Simulation summary

Experiment gives MnSiO3 (P21/c) a bulk modulus of 102 GPa (clinopyroxene P21/c). When MnSiO3 (space group P21/c) is calculated with HSE06+D3 (remark: D3 may have made this false; near a switch in D3), the bulk modulus is 98 GPa.
We ran HISS on Cd12Ge17B8O58 (space group P-4) (on the r2SCAN structure) and found that its computed direct gap E_g^dir is 5.03 eV.